[rev-vdW-DF2] gaseous HfC10H27N3Si, the monomer of Hf2(C6H15NSi)2(NMe2)4 (C6H15NSi has SMILES CC(C)(C)[Si](C)(C)[N-2]), from the crystalline phase in P21/c with Z_prim = 2: lowest normal-mode frequency (harmonic) = 0 1/cm
[r2SCAN on HSE06 geometries] cubic diamond (carbon), substitutional Zn atom (Zn_C), charge -1, spin 1/2, about C3v symmetry, nucleus: C with 4 C at 1.53 to 1.55 Å, 2.35 Å from the atom with the most spin, mean of 3 alike: local spin population from Voronoi analysis = 0.036 electrons
[r2SCAN on HSE06 geometries] o-hafnium dioxide (space group Pca2_1), W-for-Hf substitution (W_Hf), charge -1, spin 3/2, about C1 symmetry, nucleus: W with 6 O at 2.07 to 2.23 Å, part of the defect and with the most spin (remark: transition-metal guests' couplings missed their lab check; the electron may be partly the host's own; the orbital term is left out, and may be large; the isotropic part lacks core polarization; in a test radical the isotropic part was over 25% off the all-electron value): dipolar hyperfine constant T(¹⁸³W) (A∥ = A_iso + 2T) = -2.41 MHz
[optB88-vdW//rev-vdW-DF2] surface reaction H2O2_ads → OOH_ads + H_ads on Rh(111) with 3.0 × 10¹⁴ cm⁻² of preadsorbed CH2CHCH2, 1.01 nm² surface supercell (remark: the same calculation in rev-vdW-DF2 missed its lab check on clean surfaces' barriers; a reactant or product has no intact minimum): activation barrier relative to the adsorbed reactant = 0.50 eV
[RPBE on r2SCAN+rVV10 geometries] short-circuited Mo(110)/Pca2_1-ZrO2(001)/Mo(110) heterostructure, 8 cation planes thick, bcc Mo strained to fit the film, abrupt single-domain model, polarization counted from cubic fluorite, with 1/2 O added and 1/2 H added for each outermost cation at its top interface, polarized toward the top interface (remark: not checked against measurements): out-of-plane electric field in the film (negative when opposite to the polarization) = -0.3 MV/cm
[r2SCAN on HSE06 geometries] cubic yttrium(III) oxide (space group Ia-3), Hf-for-Y substitution (Hf_Y), charge 0, spin 1/2, on the Y site with 6 O at a mean 2.28 Å, about C1 symmetry, nucleus: O with 4 Y at 2.21 to 2.29 Å, 4.47 Å from the atom with the most spin: local spin population from Voronoi analysis = 0.065 electrons
[r2SCAN+rVV10] β-Si3N4(0001) with 6.0 NH2 and 6.0 NH per nm², O atom (in a molecule with no bond to the surface; bonded to C; accepting an H bond from N, accepting an H bond from O) of intact adsorbed 2,2,6,6-tetramethyl-3,5-heptanedione (enol), coverage 0.67 per nm²: oxygen–carbon bond length = 1.26 Å, H···A hydrogen-bond length (accepted from N) = 2.23 Å, H···A hydrogen-bond length (accepted from O) = 1.48 Å, height h above the top non-H atom of the adsorbate-free slab = 3.1 Å
[r²SCAN] amorphous indium gallium zinc oxide with an atomic ratio of In:Ga:Zn = 1:2:1, O atom (bonded to 1 In, 1 Ga and 1 Zn; 3.03 Å from the defect) at an O vacancy (charge +2; the missing O was bonded to 1 In and 2 Ga; nearest metals In at 2.4 Å, Ga at 2.4 Å, Zn at 2.7 Å, Zn at 2.8 Å and Zn at 3.0 Å) (remark: such values missed their lab check; a learned potential made the glass): ¹⁷O quadrupole coupling C_Q (eQV_zz/h) = 5.42 MHz, η (EFG) = 0.29
[binary-encounter-Bethe (BEB) theory on Hartree-Fock orbitals with an ωB97M-V threshold] gaseous SbMe2(NHMe), name: dimethyl(methylamido)antimony (remark: not checked against measurements): total cross section for ionization by electron impact at 10 eV = 0.594 Å², total cross section for ionization by electron impact at 12 eV = 1.50 Å²
[PBEsol on r2SCAN geometries] RuTi (space group Pm-3m), Sc-for-Ti substitution (Sc_Ti) (remark: not checked against measurements): Sc impurity formation energy, referenced to bulk Sc and bulk Ti = 0.28 eV
[PBEsol on r2SCAN+rVV10 geometries] ferroelectric Pca2_1 HfO2(001) film sandwiched between Ti-terminated TiN(111) electrodes under short-circuit conditions, 8 cation planes thick, rock-salt TiN strained to fit the film, abrupt single-domain model, polarization counted from cubic fluorite, with 1/2 O removed and 1/2 N added for each outermost cation at its top interface, polarized away from the top interface (remark: the same calculation in HSE06 missed its lab check): Φ_n (P pointing away from the interface) = 1.35 eV, n-type SBH (polarization into the interface) = 1.11 eV, E_F − E_V at the interface that the polarisation points away from = 3.03 eV, Φ_p (P pointing toward the interface) = 3.27 eV
[rev-vdW-DF2] N adatom on the Si-terminated TaSi2(10-12) surface, 9.8 N/nm² adlayer (10 per cell), weakest-bound atom in its most stable position, in the presence of the other adatoms (remark: the layer reconstructs the surface, and other reconstructions may be lower): vertical position of N above the clean surface's outermost atoms = 0.59 Å, N–Si NN distance = 1.68 Å, N–Ta NN distance = 2.27 Å, distance between N and its nearest N neighbour in the adsorbed layer = 2.53 Å, N Bader charge = -1.95 e
[DD-r2SCAN] indium monophosphide, Si–H complex (Si_In–H_i), ground-state configuration in each charge state (remark: the pair may not be bound): lowest of the three principal elastic dipole components, charge +2, Fermi level pinned to the VBM (positive = lattice dilation) = -1.7 eV, intermediate principal value of the elastic dipole tensor (positive = expansive) for charge state +2, Fermi level at the VBM = -1.3 eV, highest principal component of the elastic dipole tensor, P_max (charge state +2, Fermi level at the valence band maximum, positive for expansion of the host) = 3.2 eV
[PBEsol on r2SCAN geometries] iridium monosilicide (space group Pnma), vacancy-assisted Au migration, substitutional on the Ir site, paired with an Ir vacancy, b < a < c setting (remark: the same calculation in r2SCAN missed its lab check; an upper bound): diffusion activation energy at constant vacancy concentration = 3.16 eV
[PBE0-D3(BJ) on r2SCAN+rVV10 geometries] amorphous GeO2, reaction Ge-O + HBr → Ge-Br + H-O of one molecule with one Ge-O bond, at one 1.75 Å bond picked as typical, with the attacked Ge bonded to 4 O, and the leaving O to 2 Ge at an angle of 135° to the bond (remark: a learned potential made the glass; the attacked bond doesn't fully break): theoretical Γ-point band gap of the product supercell = 5.18 eV
[r2SCAN+rVV10//rev-vdW-DF2] surface reaction Ir(acac)3(ads) → Ir(acac)2(ads) + acac(ads) on Ir(211) at an initial H coverage of 5.5 nm⁻², 1.82 nm² cell, acac: acetylacetonate (remark: the same calculation in rev-vdW-DF2 missed its lab check on clean surfaces' barriers; DFT didn't follow the whole path): activation barrier relative to the adsorbed reactant = 1.27 eV
[harmonic transition-state theory on r2SCAN+rVV10//rev-vdW-DF2] the reaction Al(CH3)2Cl* → Al(CH3)2* + Cl* on Al-terminated RuAl(100) precovered with 2.5 acac per nm², 1.61 nm² cell, acac: acetylacetonate (remark: the same calculation in rev-vdW-DF2 missed its lab check on clean surfaces' barriers; the saddle has no imaginary mode on a rigid slab; may be too fast, as any rise to the separated fragments isn't counted): log10(k_1/s⁻¹), forward step, T = 200 °C = 1.8, log10(k_1/s⁻¹), forward step, T = 300 °C = 3.6, log10(k_1/s⁻¹), forward step, T = 400 °C = 4.8
[PBE0-D3(BJ)//ωB97X-D3(BJ)] the reactant complex of the gas-phase ligand exchange SiH(OCH3)3 + BH3 → SiH2(OCH3)2 + BH2OCH3, singlet (remark: not checked against measurements): enthalpy change from the free reactants at 298 K = -80.5 kJ mol⁻¹
[LAK on r2SCAN geometries] amorphous In-Ga oxide (In:Ga = 2:1), In atom (bonded to 5 O; to 6 O without the defect; 2.28 Å from the defect) at an O vacancy (charge 0; the missing O was bonded to 3 In; nearest metals In at 1.6 Å, In at 1.9 Å, In at 2.3 Å, In at 3.3 Å and In at 3.5 Å) (remark: such values missed their lab check, which had only other elements; a learned potential made the glass): ¹¹⁵In quadrupolar coupling constant C_Q = -101 MHz
[HSE06 on r2SCAN geometries] amorphous indium gallium zinc oxide with an atomic ratio of In:Ga:Zn = 5:1:3, O atom (bonded to 3 In and 1 Zn; 2.68 Å from the defect) at an O vacancy with one H 3.7 Å away (charge +1; as H on metal; the missing O was bonded to 3 In and 1 Zn; the metals nearest to the vacant site are Zn at 1.6 Å, In at 2.1 Å, In at 2.6 Å, Zn at 3.0 Å and In at 3.0 Å) (remark: such values missed their lab check; a learned potential made the glass): ¹⁷O quadrupole coupling C_Q (eQV_zz/h) = 1.82 MHz
[r²SCAN] gallium monophosphide, Si–Si complex (Si_Ga–Si_Ga), charge +1, C2v symmetry, local vibrational mode: the 5th highest of 6 (remark: a nearby empty level may soften the modes too much; may lie within the host's longitudinal optical band): harmonic vibrational frequency = 406 1/cm
[HISS] N on Si's site with added H near the interface of pseudomorphic Si0.75Ge0.25 on Si(001), at a depth of 7.2 Å in the Si from interface 1 (remark: one site in one model; shallow levels aren't counted): stable charge state across the Si0.75Ge0.25 band gap = 0.00 e
[r²SCAN] iridium(IV) oxide (space group P4_2/mnm), Zn in solid solution, Δμ_i ≤ 0 and vacancy E_f ≥ 0 as the only bounds on the rich limits, no limits from other compounds (remark: not checked against measurements; this route is in doubt): equilibrium interstitial diffusion activation energy Q in the Ir-rich limit, measured from its lowest-energy site = 2.83 eV, equilibrium interstitial diffusion activation energy Q in the O-rich limit, measured from its lowest-energy site = 5.69 eV
[HSE06 on r2SCAN geometries] amorphous InGaZnO4, In atom (neighbours O at 2.06, 2.22, 2.31 and 2.41 Å; H at 1.88 Å; nearest metal Ga at 3.28 Å; 1.77 Å from the defect) at an O vacancy with one H 2.9 Å away (charge 0; as H on metal; the missing O was bonded to 3 In and 1 Ga; the metals nearest to the vacant site are In at 1.8 Å, In at 2.2 Å, Ga at 2.2 Å, In at 3.4 Å and In at 3.6 Å) (remark: not checked against measurements; a learned potential made the glass; it may ionize in a larger cell; this method's Ga and In couplings were 30 to 70% too small in two measured radicals; the isotropic part lacks core polarization; this form is never the stable one in HSE06): ¹¹⁵In Fermi contact hyperfine coupling = 1506 MHz, smallest-magnitude eigenvalue of the In-115 hyperfine matrix = 1450 MHz, principal value of A(¹¹⁵In) with the second-largest magnitude = 1452 MHz, largest-magnitude principal value of the ¹¹⁵In hyperfine tensor = 1617 MHz